Computed values

ordered Si0.5Ge0.25Sn0.25 (space group R-3m) was studied in HSE, where its ΔEf equals 0.13 eV/atom.
Ag2Au2SnSb (space group P4mm) was studied in MACE-MPA-0 (machine-learned potential), where its ΔEf equals -0.08 eV/atom.
TaNS (space group C2/m) was studied in HSE, where its ΔEf equals -0.88 eV/atom.
VPd2Ag (space group P4/mmm) was studied in LAK (remark: doubtful: it includes the strain energy of another functional's geometry), where its ΔEf equals -0.06 eV/atom.